Simulation summary

Within AM05, Ca$_4$Ge$_3$Si$_5$ [R3m] (remark: doubtful: it includes the strain energy of another functional's geometry) is found to have a mixing enthalpy with respect to R-3m CaSi$_2$ and R-3m CaGe$_2$ of 12.33 meV atom⁻¹.